Calculations on wurtzite GaN with Zn on 16.7% of the cation sites and Si on 16.7% of the cation sites ((0001) film at +2% biaxial strain, one quasi-random Ga32Zn8Si8N48 cell) with r2SCAN+rVV10 yield a mean atomic charge of Ga from Bader analysis of 1.67 e.

Calculations on rocksalt-structured GaN with 12.5% of its cation sites taken by Mg and 12.5% by Ge (cell and ions relaxed to zero stress, single Ga36Mg6Ge6N48 SQS cell) with r2SCAN+rVV10 yield a mean atomic charge of Ga from Bader analysis of 1.75 e, a mean atomic charge of Ge from Bader analysis of 2.12 e, a mean atomic charge of Mg from Bader analysis of 1.72 e and a mean atomic charge of N from Bader analysis of -1.79 e.